Calculated properties

Calculations on Al8Mn4Th (I4/mmm, #139) with r2SCAN yield a shear modulus of 75 GPa and a Young's modulus of 177 GPa.
Calculations on Pd2Te3 (R-3m, #166) with r2SCAN yield a shear modulus of 23 GPa and a Young's modulus of 61 GPa.
Calculations on Al3Ca12Fe4GaO48Si4Zr8 (C2, #5) with r²SCAN+U yield a shear modulus of 69 GPa and a Young's modulus of 177 GPa.
With r²SCAN+rVV10, we obtain for pyrochlore Y2Ge2O7 (Fd-3m) a shear modulus of 126 GPa and a Young's modulus of 318 GPa.
With r2SCAN, we obtain for CrN12Ta11 (C2, #5) a shear modulus of 236 GPa and a Young's modulus of 576 GPa.
Calculations on ZrNi4Ir (F-43m) with r2SCAN yield a shear modulus of 112 GPa and a Young's modulus of 289 GPa.
With r²SCAN+rVV10, we obtain for Ca3C3Cl2 (Cmcm) a shear modulus of 28 GPa and a Young's modulus of 73 GPa.
With r2SCAN, we obtain for Zn2GeAs4 (Pnma) a shear modulus of 33 GPa and a Young's modulus of 84 GPa.